Calculated properties

With r²SCAN, we obtain for S replacing Si at the NiSi₂(111)/TiN(111) coincidence interface (Si-terminated NiSi₂, N-terminated TiN) (area per solute 0.88 nm², supercell with 7:12 surface cells, rotation angle 10.9°, in-plane strains in TiN of -2.8% and -2.8%) (remark: not checked against measurements; an idealized interface, with no sites tried inside the TiN) a segregation energy from a substitutional site in bulk NiSi2 (negative if bound) (most stable site) of -1.29 eV.
With r²SCAN, we obtain for Cu substituting for Ni at the Σ5 (310)[001] symmetric tilt grain boundary in fluorite NiSi2 (substituting on the most open Ni site, one solute atom per 0.92 nm²) (remark: not checked against measurements) a segregation energy from a substitutional site in bulk NiSi2 (negative if bound) of -0.79 eV.